Computed values

[DFT (PBEsol)] PdCd₃ (space group Pm-3m): density of states within about 0.2 eV of the Fermi level = 0.305 states/eV per atom, mean Fermi velocity = 12.19 10⁵ m/s
[vdW-DF2] ZrTiVN (space group P-6m2), -1% biaxial strain in the (0001) plane: density of states within about 0.2 eV of the Fermi level = 1.170 states/eV per atom, energy relative to the unstrained cell = 3.432 meV/atom, mean in-plane stress, positive in tension = -3.200 GPa